First-principles data

With transition-state theory with Eckart tunneling on r2SCAN-D4//ωB97X-D3(BJ), we obtain for the gas-phase ligand exchange Ti(CH3)Cl3 + Al(C2H5)3 → Ti(C2H5)Cl3 + Al(C2H5)2(CH3) (remark: not checked against measurements) a log₁₀ of the second-order rate constant (cm³ molecule⁻¹ s⁻¹) in the infinite-pressure limit at 100 °C of -18.3, a log₁₀ of the second-order rate constant (cm³ molecule⁻¹ s⁻¹) in the infinite-pressure limit at 200 °C of -17.9, a log₁₀ of the second-order rate constant (cm³ molecule⁻¹ s⁻¹) in the infinite-pressure limit at 300 °C of -17.6 and a log₁₀ of the second-order rate constant (cm³ molecule⁻¹ s⁻¹) in the infinite-pressure limit at 400 °C of -17.3.
Calculations on an intermediate of the gas-phase ligand exchange Ru(C2H5)Cp(CO)2 + Al(CH3)3 → Ru(C2H5)(CH3)(CO)2 + Al(CH3)2Cp (S = 0, new bonds formed and old bonds not yet broken) with PBE0-D3(BJ)//ωB97X-D3(BJ) (remark: not checked against measurements) yield a H_rel (298 K, separated reactants as zero) of 41.4 kJ mol⁻¹.
With GGA-PBEsol, we obtain for the band of the Ge-O stretch of OH bonded to Ge (2 modes per cell) at the reacting site after the step O-H* + Hf(NEtMe)4 → O-Hf(NEtMe)3* + HNEtMe on Ge(100)-(2×1) with 0.5 ML OH and 0.5 ML H (one of each on every dimer, OH all on one side of the row) (A_cell = 1.3 nm²) (remark: not checked against measurements; the product may have lower forms; rough, from few k-points) an infrared intensity per cell, sum of the two in-plane polarizations of 52 km/mol.
With DFT-LDA, we obtain for perovskite BaZrO3 with 2 Bi for Ba and 1 Ba vacancy in 8 formula units (lowest arrangement found, stress-free, space group P4mm, pseudocubic axes a ≤ b ≤ c) (remark: not checked against measurements) a cell length a of 4.129 Å, a cell length b of 4.129 Å, a cell parameter along the c axis of 4.150 Å, a cell volume divided by the number of formula units of 70.75 Å^3 and an average M–X–M angle between connected octahedra of 166.0 deg.
Calculations on CH3(ads) → CH2(ads) + H(ads) on Al/Cu-terminated η2-CuAl(001) in the b < c < a axis setting with harmonic transition-state theory on optB88-vdW//rev-vdW-DF2 (remark: the same calculation in rev-vdW-DF2 missed its lab check on barriers) yield a log₁₀ of the forward rate constant kf (s⁻¹) at 200 °C of -5.3, a log₁₀ of the forward rate constant kf (s⁻¹) at 300 °C of -2.2, a log₁₀ of the forward rate constant kf (s⁻¹) at 400 °C of -0.1 and a common logarithm of the rate constant of the back reaction in s⁻¹ per site, at 300 °C and unit coverages of 0.9.
Calculations on a N vacancy defect adjacent to Al-site Zn in AlN (aluminum nitride) (net magnetization 0 μB (q = 0), 1 μB (q = -1)) with DD-r2SCAN (remark: such barriers missed their lab check, and real ones can be far lower) yield a Marcus electron-capture barrier, q = 0 of 0.03 eV.
Calculations on a surface Pt atom (bonded to 9 Pt, and to Si of the adsorbate; 0.2 Å above the adsorbate-free surface's top heavy atom) beside the adsorbed product of the step SiHMe3 → SiMe3* + H* on bare Pt(111) surface (adsorbate coverage of 0.94 per nm²) with r2SCAN on r2SCAN+rVV10 geometries (remark: the program warned about the relaxation's electronic state; the product may have lower forms) yield a Bader atomic charge q(Pt) in the electronic ground state of -0.52 e and a Pt Bader charge (core-hole state, incl. hole charge) of -0.40 e.
Calculations on the reaction Cu(hfac)(cod)* → Cu(cod)* + hfac* on Al-terminated θ-CuAl2(001) precovered with 3.8 C2H5 per nm² (1.83 nm² cell, cod: 1,5-cyclooctadiene, hfac: hexafluoroacetylacetonate) with harmonic transition-state theory on r2SCAN+rVV10//rev-vdW-DF2 (remark: the same calculation in rev-vdW-DF2 missed its lab check on clean surfaces' barriers; the layer rearranges into a higher form than its reference, and a lower one may exist; may be too fast, as any rise to the separated fragments isn't counted) yield a base-10 logarithm of the reaction probability per incident gas molecule at 300 °C, if not blocked by the layer of 0.0.
Calculations on the gas-phase ion-pair channel Si(tert-butyl)Cl3 + e⁻ → SiCl3⁻ + tert-butyl cation + e⁻ with CCSD(T)//ωB97X-D3(BJ) (remark: not checked against measurements) yield a thermochemical reaction threshold ΔE(0 K) of 7.64 eV.
With r2SCAN ΔSCF on r2SCAN+rVV10 geometries, we obtain for an O atom (in C3NiO3; bonded to C; one of 3 alike) of the adsorbed product of the step Ni(CO)4 → Ni(CO)3* + CO on hydroxylated α-Al2O3(0001) termination with 15.3 μ-OH/nm² (adsorbate coverage of 0.73 per nm²) (remark: not checked against measurements; the product may have lower forms) an O 1s binding-energy shift excluding final-state relaxation, relative to O bound to C in gaseous Ni(CO)4 of -1.14 eV.
Calculations on a substrate-free HfO2 film with a thickness of 3 cation layers, cut parallel to the (010) plane of the polar Pca21 crystal (polar axis [001], no adsorbates) with r2SCAN+rVV10 (remark: not checked against measurements; it may have no barrier to the lower form; only metastable) yield an absolute out-of-plane polar displacement of the cations with respect to the anions at mid-film of 0.014 Å.
With DLPNO-CCSD(T)/CBS//B3LYP-D4 plus ωB97M-V/SMD solvation, we obtain for Si–O scission in Si(OH)3-OH by H3PO4(aq) (2 extra explicit H2O, [etchant] = 1 M, associative pathway) (remark: this method missed its lab check) a Gibbs free energy change from the separated reactants to the product complex at 25 °C of 11.0 kJ mol⁻¹.
With G₀W₀@r2SCAN + r2SCAN relaxation energies, we obtain for interstitial W in InAlP2 (space group P-4m2) (remark: a lower state may be missing; spin-orbit coupling matters here, and is left out; less sure for a partly filled d or f shell; not converged with the cell's size; not checked against measurements) a (0/+) donor level above the valence band of 1.35 eV.
Calculations on a Si atom (bonded to 4 O at 1.57 to 1.73 Å; 2.2 Å from the defect's centre; 1.5 Å into the amorphous SiO2 from the interface) at an O vacancy (charge +2; 3.1 Å into the amorphous SiO2 from the interface) in a stack of amorphous ZrO2 on amorphous SiO2 with PBEsol ΔSCF on HSE06 geometries (remark: atoms' shifts narrowly missed their lab check; one small model of the interface; the frozen core made Si's shifts 12% too large in test molecules) yield a final-state relaxation contribution to the Si 2p BE shift vs. the same atom with no defect of -0.02 eV.
Calculations on CoAl (space group Pm-3m) (in tension along [221], other stresses relaxed) with r²SCAN (remark: run without spin, though a magnetic state lies lower at the highest stress) yield a deformation energy ΔE at 1% strain in tension of 1.2 meV atom⁻¹, a deformation energy ΔE at 2.5% strain in tension of 7.5 meV atom⁻¹, a deformation energy ΔE at 5% strain in tension of 28.4 meV atom⁻¹, a deformation energy ΔE at 7.5% strain in tension of 60.2 meV atom⁻¹, a deformation energy ΔE at 10% strain in tension of 100.2 meV atom⁻¹ and a deformation energy ΔE at 12.5% strain in tension of 146.5 meV atom⁻¹.
With optB88-vdW//rev-vdW-DF2, we obtain for the elementary step CH2N* + * → HCN* + H* on NiAl(100) with Al termination (remark: not checked against measurements) a ΔEr (each adsorbed species calculated separately) of -0.27 eV.